DFT results

Crystal	Space group	Theory	Plasma energy [eV]	RMS Fermi velocity [×10⁵ m/s]	Product of electrical resistivity ρ and carrier mean free path λ [×10⁻¹⁶ Ω m²]	Minimum plasma frequency [eV]	Highest plasma frequency ω_p in any direction [eV]	ρλ along the most favorable axis [×10⁻¹⁶ Ω m²]
zirconium titanium indium boride (ZrTi₂InB)	P4/mmm, No. 123	DFT-r2SCAN	1.22	2.18	78.0	1.21	1.22	77.6